Calculated properties

At the GGA-PBEsol level, tetragonal YLuPSbO₈ (space group #119) shows a formation energy of -2.7 eV/atom.
At the GGA-PBEsol level, W2IrPt (space group Cmmm) shows a formation energy of -0.3 eV/atom.
At the RPA@PBEsol level, Ta2WRu (space group Fm-3m) (remark: doubtful: it includes the strain energy of another functional's geometry) shows a formation energy of -0.3 eV/atom.
At the WC level, orthorhombic Ti₂NbSn (space group #40) (remark: doubtful: it includes the strain energy of another functional's geometry) shows a formation energy of -0.3 eV/atom.